First-principles data

When a B-vacancy complex in Si (charge 0, spin 1/2, about Cs symmetry, nucleus: Si with 3 Si at 2.34 Å, with the most spin) is calculated with PBEsol on HSE06 geometries (remark: the isotropic part lacks core polarization), the isotropic ²⁹Si hyperfine parameter A_iso is -204 MHz and the ²⁹Si anisotropic hyperfine parameter b (with A∥ = a + 2b) is -40.0 MHz.